DFT results

DFT-PBEsol predicts that tetragonal LuPd<sub>5</sub>Al<sub>4</sub> (P4/mmm) (remark: without LO-TO splitting) has a maximum zone-center phonon frequency (no LO-TO splitting) of 327 cm-1.
r2SCAN-L predicts that cubic LaN<sub>2</sub> (Fm-3m) has a mean atomic volume of 16.6 Å3/atom.
DFT-PBEsol predicts that YRh2B2C (I4/mmm) (at 10 GPa) has a mean atomic volume of 11.5 Å3/atom.
DFT-r2SCAN gives tetragonal Hf<sub>4</sub>CoNi<sub>3</sub>Ge<sub>4</sub> (I-42m) a near-Fermi-level density of states (DOS, window half-width ≈ 0.4 eV) of 0.581 states/eV per atom.
optB86b-vdW gives trigonal Ti<sub>3</sub>TaTl<sub>2</sub>C<sub>2</sub> (P3m1) (at 6 GPa) a near-Fermi-level density of states (DOS, window half-width ≈ 0.2 eV) of 0.366 states/eV per atom.
r2SCAN+rVV10 gives tetragonal YFe<sub>2</sub>Ge<sub>2</sub> (I4/mmm) a near-Fermi-level density of states (DOS, window half-width ≈ 0.2 eV) of 0.337 states/eV per atom, a spin polarization P close to the Fermi level of -7.96 % and a largest single-site spin moment (m<sub>max</sub>) of 2.777 Bohr magnetons.
DFT-r2SCAN gives Y2Ni4In3 (P-3m1) a near-Fermi-level density of states (DOS, window half-width ≈ 0.2 eV) of 0.597 states/eV per atom.
rVV10 gives triclinic C<sub>18</sub>H<sub>4</sub>F<sub>4</sub>N<sub>4</sub>S<sub>4</sub> (P-1) a theoretical minimum direct band gap of 1.452 eV.
PET-MAD-S 1.6 (machine-learned potential) predicts that rhombohedral KSn<sub>2</sub>As<sub>2</sub> (R-3m) has a C<sub>44</sub> of 16.18 GPa, a Poisson's ratio (Voigt–Reuss–Hill average) of 0.287, a speed of sound (longitudinal, polycrystalline) of 3.474 km/s, a transverse elastic wave velocity in the polycrystal of 1.899 km/s and a Debye temperature derived from elastic moduli of 207.2 K.
DFT-PBEsol predicts that orthorhombic VCr<sub>2</sub>MgB<sub>4</sub> (Pmmm) has a near-Fermi-level density of states (DOS, window half-width ≈ 0.2 eV) of 0.426 states/eV per atom, a Hill shear modulus of 172.3 GPa, a Hill-averaged Young's modulus of 401.0 GPa, a Poisson's ratio (Voigt–Reuss–Hill average) of 0.164, a speed of sound (longitudinal, polycrystalline) of 9.239 km/s and a transverse elastic wave velocity in the polycrystal of 5.858 km/s.
PET-OMat-S (machine-learned potential) predicts that tetragonal Cr<sub>2</sub>Fe<sub>5</sub>Ni (I4/mmm) has a Hill shear modulus of 90.83 GPa, a Hill-averaged Young's modulus of 213.1 GPa, a C<sub>11</sub> of 274.8 GPa, a C<sub>12</sub> of -21.86 GPa, a C<sub>13</sub> of 75.19 GPa and a C<sub>33</sub> of 171.2 GPa.
DFT-PBEsol gives tetragonal CrAu<sub>6</sub>In (P4/mmm) (spins ferromagnetic) a magnetization M of 0.52 Bohr magnetons per atom.